* Ta2MnIr3GaGe2 (P3m1): r²SCAN bulk elastic modulus 181 GPa
* Ag2MgHfO4 (Pnnm): r²SCAN bulk elastic modulus 127 GPa
* Sc3Ge (I-4): r²SCAN bulk elastic modulus 75 GPa
* H4Si9O16 (I-4): r2SCAN+rVV10 bulk elastic modulus 5 GPa
* W2OsFeNa4O12 (P-1): r2SCAN+U bulk elastic modulus 139 GPa
* niobium silicide Nb5Si3 (I4/mcm): r²SCAN bulk elastic modulus 205 GPa
* HfSc2Si3O11 (Pn-3): r²SCAN bulk elastic modulus 227 GPa
* V-Co-Pd-Cu compound V3Co2Pd2Cu (P4/mmm): PBEsol bulk elastic modulus 224 GPa
* Hf3P4 (I-43d): r²SCAN bulk elastic modulus 140 GPa
* nickel molybdenum sulfide NiMo6S8 (P-1): r²SCAN bulk elastic modulus 76 GPa
* Ag4CdFe2SnO8 (P2/c): r²SCAN bulk elastic modulus 132 GPa
* sodium ruthenium oxide Na2RuO4 (Fddd): r²SCAN bulk elastic modulus 39 GPa
* Li-Fe-Pd-Al compound LiFe3Pd4Al8 (Pm-3m): r²SCAN bulk elastic modulus 135 GPa
* ScSbO4 (P2/c): r²SCAN bulk elastic modulus 182 GPa
* tetragonal Heusler GaMnPt2: r²SCAN bulk elastic modulus 191 GPa
* ZrNbMn3Al (P-3m1): r²SCAN bulk elastic modulus 97 GPa
* K2P7I11 (P1): r2SCAN+rVV10 bulk elastic modulus 8 GPa
* LiSbBr4 (P2/m): r2SCAN+rVV10 bulk elastic modulus 17 GPa
* molybdenum manganese cobalt boride MoMnCo2B2 (P21/m): r²SCAN bulk elastic modulus 249 GPa
* iron niobium oxide FeNb5O14 (P1): r²SCAN bulk elastic modulus 166 GPa
* Ga2Si2O7 (P-1): r²SCAN bulk elastic modulus 137 GPa
* Cr5ZnN2 (C2/m): r²SCAN bulk elastic modulus 130 GPa
* Pt-Ga compound Pt4Ga7 (P-43m): r²SCAN bulk elastic modulus 103 GPa
* V2O5 (C2/c): r2SCAN+rVV10 bulk elastic modulus 37 GPa; vs lab value: V2O5 (Pmmn): bulk modulus 50 GPa